clean Co(0001) single-crystal surface, ordered monolayer of the sulfonic acid C18H38O3S (R-SO3H → RSO3* + ½ H2, R = octadecyl), surface density 3.81 molecules per nm², 1 in each cell by BEEF-vdW on rev-vdW-DF2 geometries (remark: not checked against measurements) → SAM formation energy per molecule vs the unfunctionalized surface and gas-phase precursor (negative if exothermic) -1.70 eV, Φ_bare 5.13 eV
4H-SiC, Si-site Y, global-minimum configuration found for each charge state by DD-r2SCAN (remark: not checked against measurements) → ΔV_rel (q = -1, EF = EV) 15.0 Å³, defect relaxation volume in charge state -1 at EF = E_CBM 14.6 Å³, dΔE_f/dε for (001) in-plane biaxial strain (positive in tension), q = -1, εF = 0 at the VBM -424 meV/%, strain derivative of the defect formation energy under uniaxial tension along [100], charge state -1, Fermi level at the VBM -169 meV/%
insertion VCl4(g) + SiH2(g) → V(SiH2Cl)Cl3(g) by ωB97X-D3(BJ) → entropy of reaction at 298 K and 1 bar -139.4 J/(mol K), reaction zero-point energy change ΔE_ZPE 15.2 kJ/mol
ZnF2(110) facet, top Zn atom (originally bonded to 5 F) carrying 2 HCOO (the surface has 2 F fewer), surface unit cell of 1.65 nm² by r2SCAN+rVV10 (remark: a state may be metastable) → Bader charge of the Zn atom 1.50 e, net Bader charge of all ligands -1.36 e, outward movement of the Zn atom 0.12 Å, minimum bond length of the Zn atom to the surface 2.02 Å, number of unbroken bonds between the Zn atom and the surface 4
a-InGaZnO4 at a low density of 4.75 g/cm³, O atom (bonded to 2 In and 1 Ga at 1.91 to 2.12 Å), quenched, defect-free, sample ID 8 by r2SCAN with semicore states (remark: such values missed their lab check; a learned potential made the glass) → ¹⁷O C_Q 5.98 MHz
clean (110) facet of Mo, reaction ZnEt2 → ZnC2H5* + C2H5* (ZnEt2 = diethylzinc), lateral cell area 1.12 nm², under 10 Pa of gas by transition-state theory on r2SCAN+rVV10 (remark: this method missed its lab check on sticking probabilities; from a constrained structure, not a true saddle; with estimated vibrations) → log10 of the pre-exponential factor for the reaction from the adsorbed state in s⁻¹ at 250 °C 12.5, log k (base 10, k in s⁻¹) for the surface reaction from the adsorbed state at 250 °C -9.2
SiH3SiH2/NiSi(111) adsorption system (Ni/Si-terminated, precovered with 2.6 Si atoms nm⁻²), 1.16 nm² surface supercell by r2SCAN+rVV10//rev-vdW-DF2 (remark: the same calculation in rev-vdW-DF2 missed its lab check on clean surfaces) → formation energy relative to SiH4(g) and H2(g) -0.76 eV, adsorption energy relative to that on the clean surface (positive = destabilized) 0.31 eV
Si-I, Cl interstitial, defect charge +1, concentration 1e20 cm⁻³, carrier-phonon scattering not included by HSE06 (partly with r2SCAN force constants) + T-matrix and Boltzmann transport (remark: the same calculation in r2SCAN missed its lab check on dopants that give free carriers; from a small supercell, whose images affect the defect strongly; rough, as an atom is too loosely held to be harmonic) → κ_lat at 300 K with boundary scattering (L = 20 nm) 14.2 W/(m·K), κ_lat at 300 K with boundary scattering (L = 100 nm) 28.9 W/(m·K), κ_lat at 300 K with boundary scattering (L = 1000 nm) 50.5 W/(m·K)
α-quartz SiO2, complex of Si-site Sn and Si-site C, charge 0, atom: Sn with 4 O at 1.92 to 1.95 Å, part of the defect by HSE06 ΔSCF on r2SCAN geometries (remark: such values missed their lab check, which had only other elements) → ΔEB(Sn 3d) relative to Sn_Si (q = 0) 0.17 eV
reaction Ni(CH2CHCH2)Cp(g) + 2 SiH3Cl(g) → NiSi2(s) + 4 C2H2(g) + 3 H2(g) + 2 HCl(g) by ωB97M(2) with measured sublimation enthalpies and rev-vdW-DF2's formation energy of the solid (remark: the same calculation in ωB97M-V missed its lab check) → reaction enthalpy ΔH at T = 298 K 8.64 eV
gas-phase reaction P(OiPr)3 + H2O → P(OH)(OiPr)2 + iPrOH by transition-state theory on ωB97M(2)//PBE0-D3(BJ) (remark: not checked against measurements; the barrier from the reactants' complex may be much higher) → lg(k′/s⁻¹) at 200 °C and 100 Pa coreactant partial pressure, pseudo-first-order -16.9, lg(k′/s⁻¹) at 300 °C and 100 Pa coreactant partial pressure, pseudo-first-order -13.7, lg(k′/s⁻¹) at 400 °C and 100 Pa coreactant partial pressure, pseudo-first-order -11.4
reaction InH(OH)2(g) + e⁻ → InH(OH)⁺(g) + OH⁻(g) + e⁻ by PBE0-D3(BJ)//ωB97X-D3(BJ) (remark: not checked against measurements) → Eth (thermochemical, 0 K) 9.13 eV
gas-phase ligand exchange Rh(CH2CHCHCH2)Cp + AlCl3 → Rh(CH2CHCHCH2)Cl + AlCpCl2 by PBE0-D3(BJ)//ωB97X-D3(BJ) (remark: not checked against measurements) → relative enthalpy ΔH of the singlet TS in step 1 of 2 at 298 K (separated reactants as zero) -14.6 kJ/mol
a free-standing (101) film of 8 cation layers cut from polar orthorhombic (Pca21) HfO2, polar axis c, at -1.5% biaxial strain, with 1 × (OH⁻ added on the positive face and H⁺ added on the negative face) per 35 Å² cell by r2SCAN+rVV10 (remark: not checked against measurements; sensitive to the arrangement of H) → ΔE_vac (P+ surface minus P− surface) 0.12 eV
single Pd atom on suspended h-BN monolayer with a tetravacancy centred on one N whose 6 edge atoms are substituted by O by rev-vdW-DF2 on r2SCAN+rVV10 geometries (remark: the same calculation in r2SCAN+rVV10 missed its lab check; a site away from the opening is lower) → depth of the deepest binding site below the free-atom energy (positive if bound) 0.50 eV, relative energy of the deepest site (zero: adatom on pristine sheet) 0.61 eV
reaction C2* → 2 C* on Si-terminated PtSi(011) (axes b < a < c) by rev-vdW-DF2 (remark: not checked against measurements) → ΔrE for separately adsorbed species 1.72 eV
TiN in Fm-3m, vacancy-mediated Cu diffusion, replacing nitrogen, with a nitrogen-site vacancy as its partner by DFT-r2SCAN (remark: not checked against measurements) → binding energy of the solute–vacancy pair (positive values mean binding) 0.03 eV
Nb/N co-substituted polar orthorhombic HfO2, Nb at 6.25% of the cation sublattice and N at 3.12% of the anion sublattice, zero external stress, one Hf30Nb2O62N2 SQS supercell, one domain, index 1 for the long axis and 3 for the polar axis, pointing along P relative to fluorite by DFT-r2SCAN (remark: not checked against measurements) → piezoelectric stress constant e33 -1.30 C/m2, piezoelectric stress constant e31 -2.26 C/m2, piezoelectric stress constant e32 -1.70 C/m2, piezoelectric stress constant e15 -0.40 C/m2, piezoelectric stress constant e24 0.72 C/m2
gas-phase dissociation AlCl2(dmae) → AlCl(dmae) + Cl, dmae: 2-dimethylaminoethoxo by B2GP-PLYP-D3(BJ)//ωB97X-D3(BJ) (remark: not checked against measurements) → dissociation energy at 0 K 5.38 eV
amorphous phase of In-Ga-Zn-O with 3:1:1 cation stoichiometry, O atom (bonded to 2 In, 1 Ga and 1 Zn; 2.73 Å from the defect) at an O vacancy holding one H (charge -1; as H on metal; the missing O was bonded to 2 In and 1 Zn; nearest metals In at 1.6 Å, In at 2.1 Å, In at 2.2 Å, Zn at 2.6 Å and Zn at 3.1 Å) by DFT-r2SCAN (remark: not checked against measurements; a learned potential made the glass; it may ionize in a larger cell; metals trap two of the electrons, and in HSE06 such forms are almost never as stable as charge +1; without the cell's charged background, about 0.2 eV higher per unit of positive charge; with the core hole its sign may differ) → O 1s BE shift (initial state only) vs. mean O BE of the defect-free film 0.39 eV, O 1s binding energy shift in the initial-state approximation, relative to the same atom without the defect 0.21 eV
a-Ta2O5 with a surface OH coverage of 4.7 per nm², reaction [C2H5O]* + Hf(NMe2)4 → NMe2* + [C2H5O]Hf(NMe2)3 (Hf(NMe2)4 = tetrakis(dimethylamido)hafnium) at a full inhibitor layer of ethanol (bound by EtOH + OH* → C2H5O* + H2O; 4.7 per nm²), less one molecule per cell,, 1.27 nm² surface unit cell by ωB97M-V//r2SCAN+rVV10 (remark: not checked against measurements; in the adsorbed product the ligand only bridges to the surface; one patch of a glass that a learned potential made; the slab has a lower form) → ΔE_rxn (separated reactants → adsorbed products) -2.08 eV
diamond-cubic Ge in Fd-3m, interstitial F, charge -1 by DFT-PBEsol → fluorine–germanium distance for the 4 closest germanium neighbors 2.43 Å, fluorine–germanium separation for the 5th to 10th closest neighbouring germanium atoms 2.88 Å
isolated Au adatom on graphene, prior to any reaction with the substrate by DFT-PBEsol (remark: the same calculation in r2SCAN+rVV10 missed its lab check) → Eb = E_slab + E_atom − E_slab+atom 0.41 eV
free-standing (001) slab of polar orthorhombic (Pca21) Hf0.5Zr0.5O2 with 6 cation layers, [001] polar axis, Hf and Zr on alternating atomic planes, adsorption of 1 H2O per face plus transfer of 1 H⁺ from the positive to the negative face in each 26 Å² cell by r2SCAN on r2SCAN+rVV10 geometries (remark: not checked against measurements) → surface energy (mean of both faces, relative to the crystal and free H2O at 0 K) 0.72 J/m^2, ΔE vs. bulk m-phase (P21/c) and free H2O at 0 K 252.7 meV per cation, bulk energy of the parent phase with respect to monoclinic P21/c bulk 55.3 meV per cation
layer of O adatoms on the Ni-terminated (100) face of delta-phase Ni2Si (axes b < a < c), 1.05 nm² surface supercell by rev-vdW-DF2 → surface work function at 1.0 adsorbates/nm² 5.19 eV, average QTAIM (Bader) charge per adsorbate at 1.0 nm⁻² -1.30 e, surface work function at 3.8 adsorbates/nm² 5.70 eV, average QTAIM (Bader) charge per adsorbate at 3.8 nm⁻² -1.27 e, surface work function at 5.7 adsorbates/nm² 6.22 eV, average QTAIM (Bader) charge per adsorbate at 5.7 nm⁻² -1.27 e
SiO2-capped Si0.75Ge0.25(110) pseudomorphically strained to silicon, Si atom (bonded to 2 Si at 2.35 to 2.38 Å and 1 Ge at 2.39 Å; 2.1 Å from the defect's centre; 4.8 Å into the Si0.75Ge0.25 from the interface) at a Si vacancy (charge -2; 4.5 Å into the Si0.75Ge0.25 from the interface) in a stack by r2SCAN ΔSCF on HSE06 geometries (remark: atoms' shifts narrowly missed their lab check; one small model of the interface; the frozen core made Si's shifts 12% too large in test molecules) → Si 2p BE shift vs. the same atom without the defect -1.12 eV
the third transition state in the aqueous cleavage of the Si-O bond of Si(OH)3-OSi(OH)3 (a cluster model of SiO2) by acid hydrolysis with H3O⁺, 4 further explicit waters, etchant at 1 mol/L, associative path; at this point: H transfer by ωB97M-V/SMD//B3LYP-D4 (remark: a structure keeps a stray imaginary mode) → Wiberg bond index of the Si–O bond to the leaving group 0.37, intrinsic atomic orbital partial charge on the central silicon atom 1.89 e, net atomic charge of the leaving O from IAO population analysis -0.85 e
beta-Si3N4 in P63/m, Fe interstitial, charge +2, spin 2, about Ci symmetry, nucleus: Si with 4 N at 1.70 to 1.77 Å, 2.83 Å from the atom with the most spin, mean of 2 alike, the lower in isotropic coupling's size of 2 such by r2SCAN on HSE06 geometries → local spin population from Voronoi analysis -0.003 electrons
BN in F-43m, Ni on B's site, neutral, 3 unpaired electrons, 1e20 defects/cm³ by PBEsol (partly with r2SCAN force constants) + T-matrix and Boltzmann transport (remark: the same calculation in r2SCAN missed its lab check; leaves out scattering by the defect's spin or reorientation; from a small supercell, whose images affect the defect strongly) → mean phonon-defect scattering rate at 3 THz (force-constant perturbation only) 0.077 ns⁻¹, mean phonon-defect scattering rate at 4 THz (force-constant perturbation only) 0.26 ns⁻¹, mean phonon-defect scattering rate at 6 THz (force-constant perturbation only) 1.7 ns⁻¹, mean phonon-defect scattering rate at 8 THz (force-constant perturbation only) 7.6 ns⁻¹, mean phonon-defect scattering rate at 12 THz (force-constant perturbation only) 130 ns⁻¹, mean phonon-defect scattering rate at 16 THz (force-constant perturbation only) 110 ns⁻¹
the aqueous reaction HF + Ge(OH)2(OGeH3)2 → GeH3(OH) + GeF(OH)2(OGeH3), undissociated molecules at 1 mol/L in pure water, no explicit solvent by DLPNO-CCSD(T)/CBS//B3LYP-D4 plus ωB97M-V/SMD solvation (remark: checked against only a few measurements; the continuum hydrates HF too weakly) → ΔG of reaction (25 °C) -19.5 kJ/mol
gaseous HCO, name: formyl radical by ωB97M-V without VV10//ωB97X-D3(BJ) (remark: not checked against measurements) → average static electronic dipole polarizability 2.59 Å³
Mo + Re system (two neutral atoms in free space), lowest electronic state found, unrestricted calculation by scalar-relativistic r2SCAN → number of excess majority-spin electrons at a distance of 1.6 Å 1, number of excess majority-spin electrons at a distance of 1.8 Å 1